Computed values

When the band of the bend of OH bonded to Ga and Hf (mixed with the Hf-O stretch of O bonded to Ga and Hf; Hf-O stretch of OH bonded to Hf; one mode per cell) at the reacting site after the step Hf-O-H* + GaMe3 → Hf-O-GaMe2* + CH4 (earlier: HfCl4 binds at O-H and loses Cl as HCl, then H2O replaces the grafted group's Cl with OH, releasing HCl (three times)) on hydroxylated α-cristobalite SiO$_2$(101) (single silanols, 4.9 OH/nm²) (simulation cell of 1.6 nm²) is calculated with DFT (PBEsol) (remark: such values missed their lab check in r2SCAN+rVV10; the product may have lower forms), the harmonic wavenumber is 633 cm-1.